Simulation summary

intermetallic CuSn₃ [P6₃/mmc, #194] by DFT (PBEsol) (remark: doubtful) -> density of electronic states g(E) within roughly 0.2 eV on either side of the Fermi level 0.545 states/eV per atom
palladium telluride (PdTe) [R3̄m, #166] by DFT (PBE) -> density of electronic states g(E) within roughly 0.2 eV on either side of the Fermi level 0.527 states/eV per atom, mean Fermi velocity ⟨vF⟩ 7.391 10⁵ m/s
zinc mercury fluoride (ZnHgF₃) [R3̄c, #167] by r2SCAN meta-GGA -> density of electronic states g(E) within roughly 0.2 eV on either side of the Fermi level 0.472 states/eV per atom
Heusler MnRu₂Si [Fm3̄m, #225] by DFT (PBE) (remark: not the ground state) -> density of electronic states g(E) within roughly 0.2 eV on either side of the Fermi level 0.580 states/eV per atom, mean Fermi velocity ⟨vF⟩ 2.968 10⁵ m/s, spin polarization near the Fermi level 95.60 %, max. atomic spin moment ms 2.788 Bohr magnetons
strontium ruthenium arsenide (SrRu₂As₂) [I4/mmm, #139], -3% uniaxial strain parallel to [100] by r2SCAN meta-GGA -> density of electronic states g(E) within roughly 0.2 eV on either side of the Fermi level 0.358 states/eV per atom, elastic strain energy 7.511 meV atom⁻¹, uniaxial stress σ (positive in tension) -3.741 GPa
intermetallic IrRh₂Sn [I4/mmm, #139], +1.2% uniaxial strain parallel to [001] by DFT (PBE) -> density of electronic states g(E) within roughly 0.2 eV on either side of the Fermi level 1.259 states/eV per atom, mean Fermi velocity ⟨vF⟩ 2.068 10⁵ m/s, elastic strain energy 1.396 meV atom⁻¹, uniaxial stress σ (positive in tension) 2.477 GPa
Mn5FeGe2 [Amm2] by r2SCAN+rVV10 -> density of electronic states g(E) within roughly 0.2 eV on either side of the Fermi level 0.604 states/eV per atom, spin polarization near the Fermi level -26.36 %, max. atomic spin moment ms 3.599 Bohr magnetons
kagome FeSn [P6/mmm, #191] by DFT (PBEsol) (remark: not the ground state) -> density of electronic states g(E) within roughly 0.2 eV on either side of the Fermi level 0.897 states/eV per atom, spin polarization near the Fermi level -21.68 %, max. atomic spin moment ms 1.705 Bohr magnetons [measured: ordered moment = 1.5 μB (hexagonal, for Fe, neutron diffraction)]
TiMo₃CN₃ [P3m1, #156], +1.6% (0001) biaxial strain, out-of-plane dimension fixed by LAK -> density of electronic states g(E) within roughly 0.2 eV on either side of the Fermi level 0.337 states/eV per atom
millerite (NiS), +2% (0001) biaxial strain, out-of-plane dimension fixed by RPBE -> density of electronic states g(E) within roughly 0.2 eV on either side of the Fermi level 0.505 states/eV per atom
ordered Ta₀.₈Nb₀.₂C [I4/mmm, #139] by DFT-LDA -> density of electronic states g(E) within roughly 0.2 eV on either side of the Fermi level 0.328 states/eV per atom
ScB₃N₄ [Pmm2, #25] by DFT-LDA -> density of electronic states g(E) within roughly 0.2 eV on either side of the Fermi level 0.121 states/eV per atom
hafnium copper germanide (Hf₃Cu₄Ge₂) [P6̄2m, #189], +2.4% uniaxial strain parallel to [112̄0] by DFT-LDA -> density of electronic states g(E) within roughly 0.2 eV on either side of the Fermi level 0.345 states/eV per atom, elastic strain energy 4.764 meV atom⁻¹, uniaxial stress σ (positive in tension) 4.102 GPa
CaF2-type CoSi₂ by DFT (PBE) -> density of electronic states g(E) within roughly 0.2 eV on either side of the Fermi level 0.350 states/eV per atom, mean Fermi velocity ⟨vF⟩ 7.389 10⁵ m/s, isotropic shear modulus μ (Hill approximation) 66.01 GPa, E_Hill 176.4 GPa, single-crystal elastic constant C11 238.0 GPa, single-crystal elastic constant C12 149.6 GPa [measured: Young's modulus = 160 GPa, C11 = 225 GPa (single crystal, 298 K, ultrasonic), C12 = 138 GPa (single crystal, 298 K, ultrasonic)]
intermetallic CuAu₃ [Pm3̄m, #221] by DFT (PBE) (remark: doubtful) -> density of electronic states g(E) within roughly 0.2 eV on either side of the Fermi level 0.315 states/eV per atom, mean Fermi velocity ⟨vF⟩ 8.273 10⁵ m/s
CGeSi₄ [Imm2, #44], -3% uniaxial strain parallel to [100] by WC -> density of electronic states g(E) within roughly 0.2 eV on either side of the Fermi level 0.140 states/eV per atom